formula, symmetry, system, theory, remark, result
gas-phase reaction SiH2Cl2 → SiHCl + HCl, -, -, rev-vdW-DF2//PBE0-D3(BJ), not checked against measurements, ΔH_r(T = 298 K) 263.7 kJ/mol
the Σ3 (110)/(114)[1-10] asymmetric tilt grain boundary in fcc Ag, -, -, PBEsol, the same calculation in r2SCAN missed its lab check, specific grain boundary energy 0.329 J/m²
clean W(110), -, "reaction Ti(NMe2)4 → Ti(NMe2)3* + NMe2* (dissociative adsorption), 1.13 nm² cell", transition-state theory on rev-vdW-DF2//r²SCAN+rVV10, r2SCAN+rVV10 missed its lab check on barriers, "lg(k/s⁻¹), adsorbed state → TS, at 100 °C 5.9; lg(k/s⁻¹), adsorbed state → TS, at 200 °C 7.5; lg(k/s⁻¹), adsorbed state → TS, at 300 °C 8.5; lg(k/s⁻¹), adsorbed state → TS, at 400 °C 9.3"
HZO (HfZrO₄), No. 7, "substitutional iron impurity at the hafnium site (FeHf), polar orthorhombic phase, Hf and Zr in alternate (001) planes, charge +2, spin 2, about C1 symmetry, nucleus: O with 1 Fe at 1.87 Å, 1 Hf at 2.14 Å and 2 Zr at 2.16 to 2.35 Å, 1.87 Å from the atom with the most spin", r²SCAN on HSE06 geometries, "a lower, rearranged state exists; the ground state is unsure; in a test radical the isotropic part was over 25% off the all-electron value", ¹⁷O isotropic hyperfine coupling constant -0.54 MHz; ¹⁷O axial hyperfine parameter b with A∥ = a + 2b 2.40 MHz